Calculated properties

r2SCAN+U run on (111) perovskite RhTbO3 surface (remark: may be polar) finished: surface energy = 2.02 J/m2
r2SCAN run on C15 Co2Zr finished: density = 8.29 g/cm³, energy above competing phases = 34 meV/atom, cohesive energy = 5.26 eV/atom, states at Fermi level = 0.63 per eV per atom; vs experiment: density = 8.46 g/cm³
r2SCAN+rVV10 run on (001) In3AgP2Se2 surface (#115) finished: ionization energy = 5.98 eV
r2SCAN+rVV10 run on Sn3Se4 (#55) finished: net moment = 0.00 μB/atom